Mg2SnGe2O8 [No. 12]
functional: GGA-PBEsol
electron effective mass m*: 0.31 m_0

FeCuIr4Al8 [Pmmm]
functional: PET-OMat-S (machine-learned potential)
atomic volume: 14.9 Å³ per atom

Sr2TeBr2 [No. 166], two-dimensional (2D) nanosheet, N = 2 layers
functional: r²SCAN+D3(BJ)
CBM depth below vacuum: 2.83 eV

molybdenum bromide (MoBr4) [No. 12], neutral molybdenum vacancy, 30-atom host supercell, Mo-rich regime
functional: r²SCAN
remark: doubtful: it includes the strain energy of another functional's geometry
E_f: 3.48 eV